Calculated properties

HSE06@PBE predicts that Mg4CdSnO6 [P-3m1, No. 164] has a theoretical energy gap of 1.26 eV.
PBEsol gives Cr2Te3 [R-3, No. 148] (+1% equibiaxial strain in (11-20)) an a-axis lattice constant of 6.807 Å, a length of lattice vector c of 18.10 Å, a theoretical density of 6.737 g cm⁻³, a mean nearest-neighbour (NN) spacing of 2.687 Å, a minimum distance from Cr to its nearest neighbors of 2.680 Å and a largest Cr–ligand distance in the first coordination shell of 3.095 Å. Experiment gives unstrained Cr2Te3 (P-31c) a density of 7 g/cm³.